First-principles data

We ran PET-MAD-S 1.6 (machine-learned potential) on a sheet of VMo3SeTe7 (remark: doubtful: it includes the strain energy of another functional's geometry) and found that its E_form is -0.31 eV/atom.
We ran AM05 on a 2D form of Pt3Se4Te2 (isotropic in-plane strain of -1%) (remark: doubtful) and found that its workfunction is 4.69 eV.
We ran GGA-PBEsol on NbTaLi2O6 (space group No. 146) and found that its calculated direct band gap is 3.556 eV.
When HgS (space group P63mc) is calculated with r²SCAN, the density is 7.378 g/cm³, the nearest-neighbor distance averaged over all atoms is 2.571 Å, the length of lattice vector a is 4.199 Å, the cell parameter along the c axis is 27.43 Å and the mean distance between the mercury site and the 4 closest atoms is 2.572 Å. When HgS (red, hexagonal, P3121) is measured, the density is 8.17 g/cm³ (298 K).
We ran HSE on a 2D form of AuBr and found that its ionization potential (IP) is 6.22 eV.
We ran GGA-PBEsol on CuPt-ordered GaInSb2 ((0001) plane strained biaxially by +1%) (remark: without LO-TO splitting) and found that its highest-frequency Γ mode without LO–TO splitting is 201 cm⁻¹.
We ran r²SCAN+rVV10 on HfGeTe4 (space group No. 36) and found that its effective mass of electrons is 0.35 m₀.
When AlAuCu2 (space group No. 225) is calculated with GGA-PBE, the lowest optical phonon frequency at Γ (imaginary shown as negative) is 143.0 cm⁻¹.
We ran GGA-PBEsol on Ga2PAs (space group No. 115) (lattice parameters set to In2PAs values) and found that its lowest optical phonon frequency at Γ (imaginary shown as negative) is 90.61 cm⁻¹.
When SnGe2Se3 (space group No. 12) ((010) plane strained biaxially by +0.75%) is calculated with GGA-PBE, the mean atomic volume is 24.7 Å^3/atom.
We ran LDA (VWN) on TaTiGe2 (space group No. 166) and found that its electronic DOS in a window of about ±0.2 eV centered on the Fermi energy is 0.630 states/eV per atom and its average Fermi velocity is 3.916 10⁵ m/s.
We ran r²SCAN on Ti3SrBa2O9 (space group No. 38) and found that its E_form is -3.47 eV/atom.
We ran AM05 on MoNb (space group No. 221) (remark: doubtful) and found that its average Fermi velocity is 8.546 10⁵ m/s.
We ran LDA on VBiS4 (space group No. 10) ((100) plane strained biaxially by +3%) and found that its total magnetic moment per atom is 0.01 Bohr magnetons per atom.
We ran GGA-PBEsol on alpha-Al2O3 ((0001) plane strained biaxially by -1.2%) (remark: doubtful) and found that its mh* (harmonic average over directions) is 1.263 m₀.
We ran GGA-PBE on a 2D form of MoS2 (isotropic in-plane strain of +2.4%) and found that its ionization potential (IP) is 5.76 eV.